First-principles data

At the PET-OMat-S (machine-learned potential) level, Co5Mn [Cmmm, No. 65] shows a K0 of 119 GPa.

At the rev-vdW-DF2 level, VNbI6 [P-31m, No. 162] shows a ΔEf of -0.81 eV per atom.

According to PET-MAD-S 1.6 (machine-learned potential), Al6GaN4As3 [R3m, No. 160] has a C44 of 49.99 GPa, a polycrystalline Poisson's ratio ν (Hill average) of 0.286, a Vickers hardness (empirical model) of 8.626 GPa, a speed of sound (longitudinal, polycrystalline) of 6.873 km/s, a vt (polycrystal) of 3.760 km/s and an elastic Debye temperature θD of 505.7 K.

At the r²SCAN level, Co2Nb3TaSi4 [C2, No. 5] shows an elastic Debye temperature θD of 568.6 K.